r²SCAN predicts that the (11-20) surface of Ti2Ta2Ru3Cu [R3m] (6.6 Å film) has a work function of 4.47 eV.
optB88-vdW gives In2Al2P3Sb [Cm] a density of states within about 0.4 eV of the Fermi level of 0.089 states/eV per atom.
vdW-DF3-opt2 gives an ultrathin sheet of SnGeSe3 [P-31m] (1-layer) a work function of 5.30 eV.
HSEsol gives the (1 0 0) MgPdGa surface [Pnma] (film 8.7 angstroms in thickness) (remark: doubtful: it includes the strain energy of another functional's geometry) a surface energy of 1.28 J/m².
HSE gives Ca-site Sb in cubic calcium metasilicate perovskite (site fraction 1/8) (remark: doubtful: the cell's symmetry or starting geometry may have kept it from a lower structure) a calculated widest gap near the Fermi level of 4.840 eV and a calculated gap between filled and empty levels of 0.475 eV.
HSE gives Zn-site Pb in zincblende zinc selenide (with 6.25% lead) a calculated widest gap near the Fermi level of 1.620 eV and a calculated gap between filled and empty levels of 1.620 eV. In the lab, ZnSe (F-43m) shows a band gap of 2.7 eV (p-type).
r2SCAN+D3(BJ) gives Sn4GeSSe9 [Cm] a hole mass (harmonic mean over directions) of 0.415 m_e.
r²SCAN predicts that a (110)-oriented film of Fr3Bi (≈10 Å thick, Fr → Na substitution at the outermost Fr sites) has a work function of 2.84 eV.
GGA-PBEsol predicts that the (1 0 0) FePtNi2 surface [I-4m2] (film 5.4 angstroms in thickness) has a magnetic moment of 1.24 μB per atom.
r2SCAN+D3(BJ)-ATM+SOC predicts that Ta2W3Mo2 [C2/m] has a density of states within about 0.4 eV of the Fermi level of 0.513 states/eV per atom.
PBEsol+SOC gives a (001)-oriented film of Rh3Ni4 (parent-cubic {100} orientation, thickness of about 12 Å, with replacement of the outermost rhodium by cobalt) a density of states within about 0.2 eV of the Fermi level of 1.472 states/eV per atom, a largest spin moment on one atom of 1.903 μB and a largest orbital moment on one atom, in size of 0.091 μB.
DFT-LDA predicts that the (001) surface of ZrIn2 [I41/amd] (20.3 Å film) has a calculated band gap of 0.00 eV.
HSE06+D3 gives P-site Sb in PNF2 [Cmc2_1] (site fraction 1/8) (remark: doubtful: two programs disagree under rVV10) a lattice constant a of 8.629 Å and a lattice constant b of 5.381 Å.
GGA-PBEsol predicts that the (11-20) Ru5Ni2 surface [R-3m] (film 5.3 angstroms in thickness) has a surface energy of 3.00 J/m².
HSE predicts that Fe5Ni3B4 [Amm2] has a density of states within about 0.4 eV of the Fermi level of 0.323 states/eV per atom, a spin polarisation near the Fermi level of -33.20 % and a largest spin moment on one atom of 3.054 μB.
GGA-PBEsol gives the (0 1 0) Ni3AsS surface [Pmc2_1] (film 12.9 angstroms in thickness) a density of states within about 0.2 eV of the Fermi level of 0.734 states/eV per atom.